First-principles data

Sr2SF2 (P-3m1); optB86b-vdW; total magnetic moment per atom 0.00 μ_B/atom
YZn₄Al₄P₈ (No. 156); r2SCAN; total magnetic moment per atom 0.00 μ_B/atom